Compound & Space group & Case & Functional & Distance between Y and its closest neighboring atom in the bulk [Å] & Löwdin charge of Y in the bulk [e] \\
\hline
Pt & Fm-3m, No. 225 & Y_Pt at the 60° 1/2⟨110⟩ dislocation, Burgers vector b = 1/2⟨110⟩, ξ = ⟨110⟩, glide on (111), linear defect density of 1 per 8.3 Å & DFT (PBEsol) & 2.77 & -0.25 \\